DFT results

| crystal | symmetry | theory | result |
|---|---|---|---|
| Au5Pb | R32 | EAM (force field) | B0 118 GPa |
| HfZr2Au | P4/mmm | DFT-PBEsol | Debye temperature (elastic) 257.6 K |